Calculated properties

La2CuScTe5 in Cmc2_1 by r2SCAN+rVV10 => average net Bader charge per La atom 1.71 e, average net Bader charge per Cu atom 0.13 e, average net Bader charge per Sc atom 1.65 e, average net Bader charge per Te atom -1.04 e
Nb3SeS3 in P6_3/m by r²SCAN => Im ε_inter at ħω = 0.5 eV 17, Im ε_inter at ħω = 0.75 eV 6.2, Im ε_inter at ħω = 1 eV 6.2, Im ε_inter at ħω = 1.25 eV 7.9, Im ε_inter at ħω = 1.5 eV 11, Im ε_inter at ħω = 2 eV 8.7
Rh2AuSi4 in R-3m by r²SCAN => CIELAB lightness L* 72, colour parameter a* 1, CIELAB yellow-blue coordinate b* 0.00, C* 1
PZT 50/50 in P4mm by r²SCAN => mean Bader basin volume V_Bader of Pb 20.6 Å^3, mean Bader basin volume V_Bader of Zr 10.1 Å^3, mean Bader basin volume V_Bader of Ti 7.2 Å^3, mean Bader basin volume V_Bader of O 13.2 Å^3
SrFeOsO6 in P312 by r2SCAN+U => orbital-resolved DOS at EF for Sr 4d (eV⁻¹ per Sr atom) 0.035, orbital-resolved DOS at EF for Fe 3d (eV⁻¹ per Fe atom) 0.21, orbital-resolved DOS at EF for Os 5d (eV⁻¹ per Os atom) 1.00, orbital-resolved DOS at EF for O 2p (eV⁻¹ per O atom) 0.15
SrFe2Rh3 in P6/mmm by r²SCAN => ρλ along the worst axis 23.0 ×10⁻¹⁶ Ω m², transport spin polarization 12 %
Hf2RuGa3 in P63/mmc by r²SCAN => 4p orbital population per Ga atom (occupied states) 2.3, band center ε_4p − EF of occupied Ga states -4.09 eV
Ce5Y3N8 in R-3m by r²SCAN => Vzz(Y) 0.52 ×10²¹ V/m², Y quadrupolar asymmetry parameter ηQ 0.40